Simulation summary

| Formula | Space group | System | experiment | Functional | Result |
|---|---|---|---|---|---|
| vigezzite (CaNb2O6) | - | - | CaNb2O6 (fersmite, Pbcn): refractive index 2.18 (single crystal, greatest principal value) | r²SCAN, of the electrons alone, at long wavelengths | birefringence 0.284; refraction index 2.235 |
| rock-salt ZrC | Fm-3m | (100) surface | ZrC (Fm-3m): work function 3.8 eV | r2SCAN | work function 4.1 eV |
| InAl2As3 | P-4m2, No. 115 | - | - | r²SCANh | E_f -0.6 eV/atom |
| ordered CdSe0.8S0.2 | P3m1, No. 156 | - | - | r²SCAN+rVV10 | ρ_calc 5.45 g/cm^3; signed distance to the hull of all other phases (positive above) 5 meV per atom; cohesive energy (E_coh) 2.79 eV/atom |